Simulation summary

[PBEsol] FNdS(001) surface in P4/nmm, t_film = 13.6 Å: ionization potential (IP) = 5.81 eV
[PBEsol] O₆SrTa₂(112̄0) surface in P3̄1m, t_film = 5.3 Å: electron affinity χ = 2.33 eV
[HSE06] FeP₄, slab model of the (110) surface, approximately 9 Å thick: calculated band gap = 1.63 eV
[PBEsol] Hf2IrAl3 in P63/mmc: wavenumber of the lowest-lying optical phonon at the Brillouin zone centre (negative if imaginary) = 47.95 cm^-1
[r2SCAN+D3(BJ)+SOC] AgAl(100) surface in P4/nmm, t_film = 7.1 Å (remark: doubtful: it includes the strain energy of another functional's geometry): surface energy σ = 1.35 J m-2
[PBEsol] delafossite AgAlO₂ in R3̄m: median photon energy hν for optical transitions = 4.765 eV
[r²SCAN] GeTa₇ in Fmmm: calculated band gap = 0.00 eV
[PBEsol+DMFT] Ni₂PTe₂ in P6₃/mmc: calculated band gap = 0.00 eV
[r2SCAN+D4] BiGaIn₂S₆ in P2₁/m: average volume per atom = 23.4 Å3/atom
[PBEsol] Ni₃Rh(100) surface in I4/mmm, t_film = 7.1 Å: average DOS within approximately ±0.2 eV of the Fermi level = 1.693 states/eV per atom, spin polarization near the Fermi level = -53.73 %, largest single-site spin moment (m_max) = 0.822 μB
[HSEsol] Mg₂STe₄Zn₃(112̄0) surface in R3m, t_film = 8.6 Å: electron affinity χ = 3.13 eV
[rev-vdW-DF2] 1T-VSe2 in P-3m1, Sn substituting for V, 1 in 9 (remark: not the ground state; doubtful): substitution energy E_sub = 1.83 eV
[SevenNet-l3i5 (machine-learned potential)] NiSi₂TiV₂(112̄0) surface in R3̄m, t_film = 3.7 Å: surface energy σ = 1.56 J m-2
[r²SCAN] Pd₅Se₂ in P1̄, I_Se, 1 in every 8 substituted: length of lattice vector a = 5.581 angstrom, b lattice parameter = 6.131 angstrom, unit-cell parameter c = 7.520 angstrom, average of the 7 shortest interatomic distances from the doping site = 2.703 angstrom, ΔV_atom/V_atom = 2.128 %
[PBEsol] Cd₃Hg₂S₂Te₃(010) surface in Cm, t_film = 6.6 Å: ionization potential (IP) = 5.35 eV
[PBEsol] Al₄CuRh₃ in Pmmm: average DOS within approximately ±0.4 eV of the Fermi level = 0.362 states/eV per atom
[r²SCAN] C15 TaCo2 in Fd-3m, Ru substituting for Co, 1 in 16: length of lattice vector a = 6.786 angstrom, average of the 6 shortest interatomic distances from the doping site = 2.457 angstrom, ΔV_atom/V_atom = 1.430 %
[r²SCAN] VPt2SSe5 in Cm: largest single-site spin moment (m_max) = 1.266 μB
[LDA] Ba₂OP₂Sr₂ in I4/mmm: effective mass of electrons = 0.16 m_e
[HSE06] D022 TaPd3 in I4/mmm, Y substituting for Pd (site 2 of 2), 1 in 27: substitution energy E_sub = 2.14 eV
[PBEsol] C₂NNbTi₂(110) surface in I4mm, t_film = 13.0 Å: calculated band gap = 0.00 eV
[r2SCAN+D3(BJ)] Bi₂Te in P3̄m1, Sn_Bi (site 2 of 3), 1 in every 24 substituted: calculated E_LUMO − E_HOMO = 0.000 eV
[LDA] Cu2Sb-type AlGeMn, As_Al, 1 in every 8 substituted: average DOS within approximately ±0.4 eV of the Fermi level = 0.737 states/eV per atom, spin polarization near the Fermi level = -33.04 %, total magnetic moment per cell = 14.13 μB, largest single-site spin moment (m_max) = 1.814 μB
[HSE06] α-PbO2-type GeO₂ in Pbcn, Na_Ge, 1 in every 16 substituted (remark: doubtful: it includes the strain energy of another functional's geometry): substitution energy E_sub = 8.13 eV